Simulation summary

compound & symmetry & case & theory & remark & result \\
\hline
Ga2SiS & I-42d & temperature: 300, mass of: S, mass: 14.0 & Boltzmann equation in r2SCAN, with S's mass set to 14 & - & mean lattice thermal conductivity at 300 K by the Boltzmann equation in r2SCAN, with one element's mass changed 15.02 W/(m K); lattice thermal conductivity in its best direction at 300 K by the Boltzmann equation in r2SCAN, with one element's mass changed 15.49 W/(m K); lattice thermal conductivity in its worst direction at 300 K by the Boltzmann equation in r2SCAN, with one element's mass changed 14.78 W/(m K); ratio of the best direction's lattice thermal conductivity to the worst's at 300 K by the Boltzmann equation in r2SCAN, with one element's mass changed 1.05; mean lattice thermal conductivity with one isotope of each element at 300 K by the Boltzmann equation in r2SCAN, with one element's mass changed 15.42 W/(m K); mean width of the phonons, as a share of their frequency, at 300 K by the Boltzmann equation in r2SCAN, with one element's mass changed 0.76 % \\
K2HfTe2Cl & P-3m1 & - & r2SCAN+rVV10 & - & density 5.02 g/cm³; energy above competing phases 34 meV/atom; cohesive energy 3.93 eV/atom; states at Fermi level 0.35 per eV per atom \\
HgTe5 & P3221 & - & r²SCAN & - & volume 35.2 Å³/atom \\
langbeinite (sulfate of potash magnesia) & - & (110) surface & r²SCAN & may be polar & surface energy 0.78 J/m2 \\